Computed values

CGeO₈SiSn in Imm2 by r2SCAN+D3(BJ) (remark: doubtful: it includes the strain energy of another functional's geometry) => energy of mixing from SnGe2SiO8 and SnC2SiO8 in the Imm2 structure 213.2 meV/atom